Computed values

| Crystal | Space group | System | Functional | Remark | Result |
|---|---|---|---|---|---|
| InAl₅Sb₆ | Pm, No. 6 | +1% (001) biaxial strain | LDA | - | hole effective mass (harmonic mean over directions) 0.158 m₀ |
| InGaAl6P8 | Cm | - | r²SCAN | - | hole effective mass (harmonic mean over directions) 0.399 m₀ |
| C8H6N2O2Se4 | P-1 | +1.6% biaxial strain in the (100) plane, other dimensions held | rVV10 | - | hole effective mass (harmonic mean over directions) 0.484 m₀; strain energy per atom 0.636 meV per atom; mean in-plane stress (negative in compression) 0.451 GPa |
| fergusonite GdNbO₄ | - | +2% strain along [010], no Poisson relaxation | PBEsol | - | hole effective mass (harmonic mean over directions) 1.601 m₀; highest spin magnetic moment among all atomic sites 6.876 Bohr magnetons; strain energy per atom 3.228 meV per atom; uniaxial stress σ (positive in tension) 4.047 GPa |
| LiTaO₃ | Cmmm, No. 65 | - | LDA | - | hole effective mass (harmonic mean over directions) 2.028 m₀ |
| Ga₄Al₃N₂As₅ | Imm2, No. 44 | - | LAK | - | hole effective mass (harmonic mean over directions) 0.215 m₀ |
| LiScRhSb | F-43m, No. 216 | - | r2SCAN+SOC | - | hole effective mass (harmonic mean over directions) 0.331 m₀ |
| Cd5S3Te2 | Imm2 | - | r²SCAN | - | hole effective mass (harmonic mean over directions) 0.455 m₀ |
| LiRhSe₂ | R-3m, No. 166 | - | v2-sregTM | - | hole effective mass (harmonic mean over directions) 2.097 m₀ |
| SrCuSeF | P4/nmm | -0.75% biaxial strain in the (001) plane | LDA | - | hole effective mass (harmonic mean over directions) 0.566 m₀ |
| defect chalcopyrite HgGa₂Se₄ | - | +3% strain along [001], no Poisson relaxation | PBEsol | - | hole effective mass (harmonic mean over directions) 0.220 m₀; strain energy per atom 3.468 meV per atom; uniaxial stress σ (positive in tension) 1.574 GPa |
| KAgHgS2 | C2/m | - | mBJ | doubtful | hole effective mass (harmonic mean over directions) 0.652 m₀ |
| InB₃N₄ | Amm2, No. 38 | -0.75% (010) biaxial strain | TPSS | - | hole effective mass (harmonic mean over directions) 0.382 m₀; strain energy per atom 1.833 meV per atom; mean in-plane stress (negative in compression) -3.648 GPa |
| CsLiTeBr4Cl2 | C2 | - | PBEsol | doubtful | hole effective mass (harmonic mean over directions) 5.491 m₀ |
| C₁₂H₄F₄Br₂O₂ | P-1, No. 2 | - | optPBE-vdW | - | hole effective mass (harmonic mean over directions) 2.533 m₀ |
| CoSnBr₆ | R-3, No. 148 | - | HSE06 | - | hole effective mass (harmonic mean over directions) 0.606 m₀; highest spin magnetic moment among all atomic sites 2.652 Bohr magnetons |
| tetragonal LaVO₄ | I4₁/amd, No. 141 | +2% uniaxial strain parallel to [100] | PBEsol | doubtful | hole effective mass (harmonic mean over directions) 1.481 m₀ |
| Cd6S5Se | P31m | - | PBEsol | - | hole effective mass (harmonic mean over directions) 0.292 m₀ |
| Ga₂S₃ | I4₁md, No. 109 | - | PBEsol+D3 | - | hole effective mass (harmonic mean over directions) 0.683 m₀ |
| CsInSe₃ | Cc, No. 9 | - | r²SCAN | - | hole effective mass (harmonic mean over directions) 1.663 m₀ |
| Al₃N₂As | Cmc2₁, No. 36 | +0.75% (001) biaxial strain | TM | - | hole effective mass (harmonic mean over directions) 0.966 m₀; strain energy per atom 1.373 meV per atom; mean in-plane stress (negative in compression) 2.275 GPa |
| FeN3O3Br | P63mc | - | HISS | doubtful | hole effective mass (harmonic mean over directions) 4.615 m₀ |
| Lu2AlNbO7 | Cm | - | LAK | - | hole effective mass (harmonic mean over directions) 3.461 m₀ |
| LaY₄ScO₉ | Cm, No. 8 | - | TASK | doubtful | hole effective mass (harmonic mean over directions) 3.688 m₀ |
| Cs₂InSb | P2₁/m, No. 11 | +1% strain along [010], no Poisson relaxation | PBEsol | doubtful: the gap is so narrow that the bands may be inverted | hole effective mass (harmonic mean over directions) 0.924 m₀ |
| HfGeO₄ | P2₁/c, No. 14 | - | PBEsol | - | hole effective mass (harmonic mean over directions) 1.804 m₀ |
| Na₂Ta₂Se₃S | P3m1, No. 156 | - | PBEsol | - | hole effective mass (harmonic mean over directions) 0.699 m₀ |
| AgAlGeS₄ | I-4, No. 82 | -1% uniaxial strain parallel to [001] | vdW-DF-C09 | - | hole effective mass (harmonic mean over directions) 1.161 m₀ |
| half-Heusler ZrPdPb | - | - | TASK | - | hole effective mass (harmonic mean over directions) 0.405 m₀ |
| Zr5SnN8 | F-43m | - | rev-vdW-DF2 | doubtful | hole effective mass (harmonic mean over directions) 0.656 m₀ |
| Al₂B₄As₃PSb₂ | Cm, No. 8 | +1.5% uniaxial strain parallel to [010] | PBEsol | - | hole effective mass (harmonic mean over directions) 0.257 m₀; strain energy per atom 2.107 meV per atom; uniaxial stress σ (positive in tension) 2.517 GPa |
| LiNbO3-type MgTiO₃ | R3c, No. 161 | +2% (0001) biaxial strain | r2SCAN+rVV10 | - | hole effective mass (harmonic mean over directions) 2.288 m₀; strain energy per atom 9.762 meV per atom; mean in-plane stress (negative in compression) 7.558 GPa |